When AgAuS (P1) (P1 order with 62% unlike pairs) is calculated with PET-OMat-S+D3(BJ) (machine-learned potential) (remark: doubtful: the cells may differ in a second way, such as a distortion that only some of them made, so their differences needn't come from the stated change), the ΔE relative to the P21/m configuration is -17.53 meV/atom.
We ran HSE06 hybrid DFT on Bi1 Sb1 Se3 (Cm) (remark: doubtful: it includes the strain energy of another functional's geometry) and found that its ΔE relative to the P21/m configuration is -4.401 meV/atom.
We ran r2SCAN meta-GGA on P1 Sn1 Te3 (Pm) (Pm order with 67% unlike pairs) (remark: doubtful) and found that its ΔE relative to the P21/m configuration is 19.09 meV/atom.
We ran vdW-DF-cx on As1 I1 Te1 (C2) (remark: doubtful: it includes the strain energy of another functional's geometry) and found that its ΔE relative to the P21/m configuration is 82.98 meV/atom.
We ran PET-OMAD-S (machine-learned potential) on Sc3AlN4 (C2/m) and found that its ΔE relative to the P21/m configuration is 13.13 meV/atom.
When Se1 Te1 Zr1 (Cm) is calculated with PET-OMat-S (machine-learned potential) (remark: doubtful: it includes the strain energy of another functional's geometry), the ΔE relative to the P21/m configuration is 0.209 meV/atom.
When Ag1 C1 N1 O1 (Cm) is calculated with SevenNet-l3i5 (machine-learned potential) (remark: doubtful: it includes the strain energy of another functional's geometry), the ΔE relative to the P21/m configuration is 41.35 meV/atom.
We ran r2SCAN meta-GGA on Bi1 S3 Sc1 (P-1) (P-1 order with 58% unlike pairs) and found that its ΔE relative to the P21/m configuration is 19.63 meV/atom.
When As1 Sb1 Te3 (Pm) (Pm order with 50% unlike pairs) is calculated with DFT-LDA (remark: doubtful: it includes the strain energy of another functional's geometry), the ΔE relative to the P21/m configuration is 0.147 meV/atom.